First-principles data

| formula | case | theory | remark | high-frequency dielectric constant perpendicular to the c axis | ε∞ (E ∥ c) |
|---|---|---|---|---|---|
| w-Al0.67Sc0.33N:(Hf,C) with Hf substituting 4.17% of cations and C substituting 4.17% of anions | stress-free, one quasi-random Al30Sc16Hf2C2N46 cell | LDA | the same calculation in r2SCAN+rVV10 missed its lab check | 5.68 | 6.13 |
| wurtzite GaN alloyed with B at 8.33% of the cation sites | (0001) film at -2% biaxial strain, one quasi-random Ga44B4N48 cell | r2SCAN+rVV10 | this method missed its lab check | 5.23 | 5.59 |
| wurtzite ZnO with Li on 8.33% of the cation sites and compensating vacancies on 4.17% of the O sites | stress-free, one quasi-random Zn44Li4O46 cell | r2SCAN | the same calculation in r2SCAN+rVV10 missed its lab check | 4.14 | 4.30 |
| wurtzite AlN with Sc on 12.5% of the cation sites | stress-free, one quasi-random Al42Sc6N48 cell | r2SCAN | the same calculation in r2SCAN+rVV10 missed its lab check | 4.48 | 4.68 |
| AlN (wurtzite), Mg content 25% and Zr content 25% of cation sites | stress-free, one quasi-random Al24Mg12Zr12N48 cell | r2SCAN | the same calculation in r2SCAN+rVV10 missed its lab check | 5.19 | 5.44 |
| wurtzite GaN alloyed with Sc at 25% of the cation sites | (0001) film at +1% biaxial strain, one quasi-random Ga36Sc12N48 cell | r2SCAN+rVV10 | this method missed its lab check | 5.73 | 5.86 |
| wurtzite Al0.75Sc0.25N with Ca on 2.08% of the cation sites and Zr on 2.08% of the cation sites | stress-free, one quasi-random Al34Sc12ZrCaN48 cell | PBEsol | the same calculation in r2SCAN+rVV10 missed its lab check | 5.33 | 5.59 |
| wurtzite Al0.83Sc0.17N alloyed with In at 2.08% of the cation sites | stress-free, one quasi-random Al39Sc8InN48 cell | r2SCAN | the same calculation in r2SCAN+rVV10 missed its lab check | 4.63 | 4.84 |
| wurtzite ZnO with Li on 16.7% of the cation sites and In on 16.7% of the cation sites | stress-free, one quasi-random Zn32Li8In8O48 cell | LDA | the same calculation in r2SCAN+rVV10 missed its lab check; the gap is narrow, which makes responses unsure | 5.42 | 5.60 |
| wurtzite-structure GaN with an overall cation-site Sc fraction of 16.7% and the dopants placed only in every other basal plane | stress-free, Ga40Sc8N48 cell | LDA | the same calculation in r2SCAN+rVV10 missed its lab check | 5.96 | 6.07 |
| wurtzite Al0.67Sc0.33N with Zn on 4.17% of the cation sites and O on 4.17% of the anion sites | stress-free, one quasi-random Al30Sc16Zn2N46O2 cell | r2SCAN | the same calculation in r2SCAN+rVV10 missed its lab check | 4.95 | 5.23 |
| GaN (wurtzite), Mg content 4.17% and Hf content 4.17% of cation sites | stress-free, one quasi-random Ga44Mg2Hf2N48 cell | HSE06 | the same calculation in r2SCAN+rVV10 missed its lab check | 5.12 | 5.28 |